Simulation summary

| Compound | System | Functional | Remark | Result |
|---|---|---|---|---|
| bilayer of SnSSe (Se-Sn-S from the bottom) on GaSe in AbbA AbC stacking | stacking written from the bottom layer up, anion sites capitalized, lattice mismatch fully accommodated by strain | r²SCAN+rVV10 | not checked against measurements | stacking energy relative to AbbA BcA 68.93 meV per unit cell; interlayer spacing d (between the facing atomic planes) 3.900 angstrom; potential step (top vacuum minus bottom vacuum) -341.0 mV |
| parallel heterobilayer of MgCl2 on GaS with AbbA CaB stacking | stacking written from the bottom layer up, anion sites capitalized, lattice mismatch fully accommodated by strain | rev-vdW-DF2 | not checked against measurements | stacking energy relative to AbbA BcA -0.23 meV per unit cell; interlayer spacing d (between the facing atomic planes) 3.131 angstrom; potential step (top vacuum minus bottom vacuum) 102.3 mV; rigid-layer shear mode frequency 18.2 cm^-1; interlayer breathing mode frequency in the rigid-layer approximation 36.9 cm^-1 |
| parallel bilayer of CdCl2 on GaSe with its upper layer shifted 5/12 of the cell's long diagonal from AbbA AbC stacking | bottom-up site labels, anion sites upper case, layers lattice-matched by strain, AbbA BcA located at 1/3 | r²SCAN+rVV10 | not checked against measurements | stacking energy relative to AbbA BcA 7.04 meV per unit cell; interlayer spacing d (between the facing atomic planes) 3.237 angstrom; potential step (top vacuum minus bottom vacuum) 52.8 mV |
| bilayer of PtSSe (S-Pt-Se from the bottom) on GaS with its upper layer shifted 7/12 of the cell's long diagonal from AbbA AbC stacking | bottom-up site labels, anion sites upper case, layers lattice-matched by strain, AbbA BcA located at 1/3 | r²SCAN+rVV10 | not checked against measurements | stacking energy relative to AbbA BcA 12.19 meV per unit cell; interlayer spacing d (between the facing atomic planes) 3.122 angstrom; potential step (top vacuum minus bottom vacuum) 611.5 mV |